Calculated properties

Cadmium substituting for niobium in hexagonal NbN in P-6m2 was studied in RPBE on r2SCAN geometries (remark: not checked against measurements; a structure wasn't relaxed in its final electronic state), where its Cd impurity formation energy, referenced to bulk Cd and bulk Nb equals 5.07 eV. A surface O atom (bonded to H and 2 Zn, and to Pt of the adsorbate; donating an H bond to O; 0.1 Å below the adsorbate-free surface's top heavy atom) beside intact adsorbed Pt(MeCp)Me3 on amorphous InGaZnO4 with 6.9 OH per nm² (coverage 0.86 per nm²) was studied in r2SCAN ΔSCF on r2SCAN+rVV10 geometries (remark: its lab check passed, but had no case like this; one small patch, and a learned potential made the glass; the surface is metastable, as it has a lower form; partly dissociated, with a bond stretched by over 18%; a bond of the surface opens), where its binding energy E_b of the oxygen 1s level with respect to the vacuum level of the surface without adsorbates (calibrated to one measured line) equals 536.27 eV, its ΔE_B(O 1s) relative to the substrate line equals 1.73 eV, its O 1s initial-state shift vs. the substrate line equals 1.00 eV and its final-state contribution to the O 1s core-level shift relative to the substrate peak equals 0.73 eV. the breaking by water, helped by H3PO4, of the Si-Si bond of an edge Si(OH)F-Si on a ten-atom silicon cage capped with H (a (100)-face cluster model of silicon), in aqueous solution (with 3 extra explicit water molecules and 1 M etchant, via an associative route) was studied in LC-ωPBE-D3(BJ)/SMD//B3LYP-D4 (remark: this method missed its lab check; the change with temperature is unreliable), where its log10 of the Eyring rate constant per bond (s⁻¹) at 80 °C and 1 M etchant equals -4.0 and its log10 of the Eyring rate constant per bond (s⁻¹) at 160 °C and 1 M etchant equals -2.9. The nitrogen–vacancy pair in Ge-I (at the measured lattice, charge 0, spin 1/2, about Cs symmetry, nucleus: Ge with 3 Ge at 2.47 to 2.55 Å, 3.53 Å from the atom with the most spin, mean of 2 alike) was studied in r2SCAN on HSE06 geometries (remark: probably depends on the cell's size; sensitive to the k-mesh), where its atomic spin population (Voronoi partitioning) equals 0.039 electrons.